First-principles data

## PdCuO2 in R-3m, rhombohedral
PBEsol+DMFT results
calculated Eg: 0.0 eV

## Cs3KSc2In2O8 in C2/m
HSE06 results
calculated Eg: 3.9 eV